DFT results

Task: estimate the r2SCAN+rVV10 result for CsTlRe2O8 (P-3m1).
Answer: electron density-of-states effective mass 4.7 m0, electron effective density of states (Nc) at 300 K 2.5e+20 cm^-3, splitting between the lowest and second-lowest conduction bands 0.04 eV, effective mass of holes 3.6 m0, hole DOS mass mdh 6.4 m0 and valence band effective density of states Nv at 300 K 4.1e+20 cm^-3

Task: estimate the r2SCAN+U result for trigonal FePtGaO6 (P-31c).
Answer: electron density-of-states effective mass 8.8 m0, electron effective density of states (Nc) at 300 K 6.5e+20 cm^-3, ΔE to next CB (same spin) 0.00 eV, effective mass of holes 2.0 m0, hole DOS mass mdh 6.3 m0 and valence band effective density of states Nv at 300 K 4e+20 cm^-3

Q: What does r²SCAN give for Rb3Au2I (I4/mmm)?
A: The electron density-of-states effective mass is 1.6 m0, the electron effective density of states (Nc) at 300 K is 5.2e+19 cm^-3, the splitting between the lowest and second-lowest conduction bands is 0.08 eV, the effective mass of holes is 2.9 m0, the hole DOS mass mdh is 10 m0 and the valence band effective density of states Nv at 300 K is 8.3e+20 cm^-3.

Task: estimate the r²SCAN result for hexagonal La3AlTiS7 (P63).
Answer: electron density-of-states effective mass 4.5 m0, electron effective density of states (Nc) at 300 K 2.4e+20 cm^-3, ΔE to next CB (same spin) 0.47 eV, ΔE from CBM to opposite-spin CBM 0.26 eV, effective mass of holes 1.9 m0 and hole DOS mass mdh 4.7 m0

Task: estimate the r2SCAN+rVV10 result for K4NdDy3Te8 (R-3m).
Answer: electron density-of-states effective mass 1.1 m0, electron effective density of states (Nc) at 300 K 3e+19 cm^-3, splitting between the lowest and second-lowest conduction bands 0.00 eV, effective mass of holes 0.51 m0, hole DOS mass mdh 1.0 m0 and valence band effective density of states Nv at 300 K 2.5e+19 cm^-3

Task: estimate the r²SCAN result for Ag3NbO4 (Pmn21).
Answer: electron density-of-states effective mass 1.6 m0, electron effective density of states (Nc) at 300 K 5e+19 cm^-3, splitting between the lowest and second-lowest conduction bands 1.58 eV, effective mass of holes 2.7 m0, hole DOS mass mdh 4.6 m0 and valence band effective density of states Nv at 300 K 2.5e+20 cm^-3

Q: What does r2SCAN+rVV10 give for C12H16Cl2MnN2O3 (P-1)?
A: The electron density-of-states effective mass is 6.7 m0, the electron effective density of states (Nc) at 300 K is 4.4e+20 cm^-3, the ΔE to next CB (same spin) is 0.04 eV, the effective mass of holes is 29 m0, the hole DOS mass mdh is 13 m0 and the valence band effective density of states Nv at 300 K is 1.1e+21 cm^-3.

Task: estimate the r2SCAN+rVV10 result for PrTeCl (P4/nmm).
Answer: electron density-of-states effective mass 0.42 m0, electron effective density of states (Nc) at 300 K 6.8e+18 cm^-3, splitting between the lowest and second-lowest conduction bands 1.37 eV, effective mass of holes 0.42 m0, hole DOS mass mdh 1.1 m0 and valence band effective density of states Nv at 300 K 2.9e+19 cm^-3

Task: estimate the r²SCAN result for monoclinic CaNpO2Br (P21/m).
Answer: electron density-of-states effective mass 0.50 m0, electron effective density of states (Nc) at 300 K 8.8e+18 cm^-3, ΔE to next CB (same spin) 0.70 eV, effective mass of holes 48 m0, hole DOS mass mdh 17 m0 and valence band effective density of states Nv at 300 K 1.8e+21 cm^-3

Task: estimate the r2SCAN+rVV10 result for rhombohedral K3La3USe8 (R-3m).
Answer: electron density-of-states effective mass 9.7 m0, electron effective density of states (Nc) at 300 K 7.6e+20 cm^-3, ΔE to next CB (same spin) 0.06 eV, effective mass of holes 19 m0, hole DOS mass mdh 9.9 m0 and valence band effective density of states Nv at 300 K 7.8e+20 cm^-3

Task: estimate the r2SCAN+rVV10 result for monoclinic Rb3Ce2CrS6 (C2/m).
Answer: electron density-of-states effective mass 5.0 m0, electron effective density of states (Nc) at 300 K 2.8e+20 cm^-3, ΔE to next CB (same spin) 0.00 eV, ΔE from CBM to opposite-spin CBM 0.52 eV, effective mass of holes 48 m0 and hole DOS mass mdh 14 m0

Q: What does r2SCAN+rVV10 give for monoclinic PbSn2GeTe4 (P2/m)?
A: The electron density-of-states effective mass is 0.45 m0, the electron effective density of states (Nc) at 300 K is 7.6e+18 cm^-3, the splitting between the lowest and second-lowest conduction bands is 0.00 eV, the effective mass of holes is 0.059 m0, the hole DOS mass mdh is 0.063 m0 and the valence band effective density of states Nv at 300 K is 3.9e+17 cm^-3.